Simulation summary

Crystal, System, Method, Remark, Result
"(111) facet of In2O3 in the bixbyite structure, hydroxylated to 3.4 bridging OH per nm²", "surface In atom (bonded to 5 O; 1.5 Å below the adsorbate-free surface's top heavy atom) beside the adsorbed product of the step O-H* + GaEt3 → O-GaEt2* + C2H6, adsorbed at a surface density of 0.56 × 10¹⁴ per cm²", PBEsol ΔSCF on r²SCAN+rVV10 geometries, "its lab check passed, but had no case like this; the product may have lower forms", In 3d5/2 relative binding energy (substrate line set to zero) 0.48 eV
"a-Si2N2O with 1.7 NH2/nm², 3.4 OH/nm² and 3.4 NH/nm²", "In atom (bonded to 3 C, and to O of the surface) of intact adsorbed InMe3, adsorbed at a surface density of 0.85 × 10¹⁴ per cm²", HSE06 ΔSCF on r²SCAN+rVV10 geometries, "not checked against measurements; one small patch, and a learned potential made the glass; the surface is metastable, as it has a lower form", In 3d5/2 binding energy shift relative to In bonded to 3 C in gas-phase trimethylindium -1.65 eV
bare Cu(111) slab, "In atom (bonded to 3 Cl, and to 3 Cu of the surface) of intact adsorbed InCl3, adsorbed at a surface density of 1.14 × 10¹⁴ per cm²", PBEsol ΔSCF on r²SCAN+rVV10 geometries, "not checked against measurements; at best metastable, as a reacted form is lower", In 3d5/2 BE shift from In with 3 bonded Cl neighbors in InCl3 vapor (WF of the adsorbate-free surface added) -4.01 eV
InP(110) (clean surface), "surface In atom (bonded to 3 P, and to O of the adsorbate; 0.5 Å below the adsorbate-free surface's top heavy atom) beside intact adsorbed iPrOH, adsorbed at a surface density of 0.68 × 10¹⁴ per cm²", r²SCAN ΔSCF on r²SCAN+rVV10 geometries, "its lab check passed, but had no case like this", In 3d5/2 relative binding energy (substrate line set to zero) 0.13 eV; initial-state In 3d5/2 chemical shift referenced to the substrate signal -0.14 eV; core-hole screening contribution to the In 3d5/2 BE shift relative to the substrate signal 0.27 eV